DFT results

According to r2SCAN meta-GGA, Cl3K2Na [P3m1] (P3m1 ordering, 33% unlike pairs) (remark: doubtful: it includes the strain energy of another functional's geometry) has a relative energy vs. the P-3m1 ordering with 33% heteroatomic pairs of -0.013 meV atom⁻¹.
According to DFT-LDA, Au2In6Sn [P-3m1] (P3m1 ordering, 33% unlike pairs) (remark: doubtful: it includes the strain energy of another functional's geometry) has a relative energy vs. the P-3m1 ordering with 33% heteroatomic pairs of -0.244 meV atom⁻¹.
At the DFT (PBE) level, N3Ti2Zr [P-3m1] (P-3m1 ordering, 17% unlike pairs) (remark: doubtful: it includes the strain energy of another functional's geometry) shows a relative energy vs. the P-3m1 ordering with 33% heteroatomic pairs of 1.265 meV atom⁻¹.
At the DFT (PBEsol) level, Sc2AlN3 [P-3m1] (P3m1 order with 33% unlike pairs) shows a relative energy vs. the P-3m1 ordering with 33% heteroatomic pairs of 0.095 meV atom⁻¹.
According to PBE0, AlInN3Sc [P-3m1] (P-3m1 ordering, 17% unlike pairs) (remark: doubtful: it includes the strain energy of another functional's geometry) has a relative energy vs. the P-3m1 ordering with 33% heteroatomic pairs of -5.188 meV atom⁻¹.
According to HSEsol, GePb2Se3 [P3m1] (P3m1 ordering, 17% unlike pairs) (remark: doubtful: it includes the strain energy of another functional's geometry) has a relative energy vs. the P-3m1 ordering with 33% heteroatomic pairs of 2.645 meV atom⁻¹.